Calculated properties

According to hybrid DFT (HSE06), the complex formed by a C atom occupying an O lattice site and a Sn atom occupying a Hf lattice site in m-HfO₂ (O site surrounded by 4 Hf atoms averaging 2.20 Å away, m_tot(q = -1) = 1 μB, m_tot(q = -2) = 0 μB) (remark: one charge is never the lowest (negative U); the host also self-traps holes; such energies were too low in their lab check) has a vertical emission energy for recombination of a valence band hole with the defect in charge state -2 of 2.05 eV and a vertical excitation energy from the VBM to the defect level, initial charge state -1 of 4.01 eV.